DFT results

Mn$_3$FeB$_2$C$_2$ (Pm) by r2SCAN => atomic volume 8.6 A^3/atom
BaRhAg$_2$In$_4$ (R$\bar{3}$m) by PET-OMat-S (machine-learned potential) => atomic volume 25.1 A^3/atom
CuNiZn$_2$Si (P2/m) by r2SCAN => atomic volume 13.3 A^3/atom
Pb$_3$Cd$_2$S$_5$ (C2/m) by PBEsol => atomic volume 23.3 A^3/atom
IrCo5Ni (I4mm) by PBEsol => atomic volume 11.0 A^3/atom
CoNiAl$_5$ (Cm) by PBEsol => atomic volume 13.8 A^3/atom
Ru$_3$Pt$_2$Ni (P3m1) by r2SCAN => atomic volume 13.7 A^3/atom
Hf$_2$Zr$_3$C$_2$N$_3$ (I4/mmm) by r2SCAN => atomic volume 12.2 A^3/atom
Sc6Te4S (C2/m) by PET-OMat-S (machine-learned potential) => atomic volume 24.9 A^3/atom
Y2Ag2SeSTe2 (Cm) by r2SCAN => atomic volume 26.6 A^3/atom
Co$_2$Pt$_2$Cu$_3$ (C2/m) by EAM (force field) => atomic volume 12.1 A^3/atom
Co$_2$PtNi$_4$ (Imm2) by r2SCAN => atomic volume 11.4 A^3/atom